DFT results

| formula | symmetry | case | functional | remark | result | lab value |
|---|---|---|---|---|---|---|
| CsLiMgS2 | I-4m2, No. 119 | neutral Cs self-interstitial, 25-atom cell, from the pure elements | r2SCAN+D4 | - | formation energy 3.7 eV | - |
| HfZrSe3Te | C2/m | - | LDA | - | calculated band gap 0.0 eV | - |
| BaPt4B4 | I4/m, No. 87 | (001) surface plane, 3.5 Å film | r2SCAN+SOC | - | work function 3.6 eV | - |
| gold(III) oxide chloride | R-3, No. 148 | - | RS-DDH | - | calculated widest gap near the Fermi level 2.567 eV; calculated gap between filled and empty levels 2.567 eV | - |
| Ti5Pd | P4/mmm, No. 123 | (110) surface plane, 4.1 Å film | r2SCAN | - | work function 4.0 eV | - |
| Y5PtAu4 | P4/mmm, No. 123 | - | MS-PBEl | doubtful: it includes the strain energy of another functional's geometry | formation energy -1.0 eV per atom | - |
| Ba3CaZn2N2Sb2 | Pm, No. 6 | - | HSE06 | - | density 5.203 g/cm³; mean distance to the nearest neighbour 2.358 Å; lattice constant a 7.295 Å; lattice constant b 4.291 Å; lattice constant c 9.200 Å; β of the conventional cell 108.8 ° | - |
| Er | P63/mmc | - | PBEsol+SOC | - | density of states within about 0.2 eV of the Fermi level 7.417 states/eV per atom; largest spin moment on one atom 2.249 μB; largest orbital moment on one atom, in size 3.224 μB | ordered moment = 9 μB (hcp, for Er, neutron diffraction) |
| La4GaSb | C2/c | (100) surface, 8.2 Å film | PBEsol | - | work function 2.7 eV | - |
| chalcopyrite silver aluminum ditelluride | - | Hf-for-Al substitution, 1 in 10 | r2SCAN+D3(BJ)-ATM | - | net spin moment of the cell 1 μB; largest spin moment on one atom 0.550 μB | - |
| L12 Pd3Sn | - | Si-for-Sn substitution, 1 in 8 | PBEsol | - | substitution energy 0.5 eV | - |
| InGa2AlP4 | P3m1, No. 156 | (11-20) surface plane, 7.8 Å film | PBEsol | - | ionization energy 5.6 eV | - |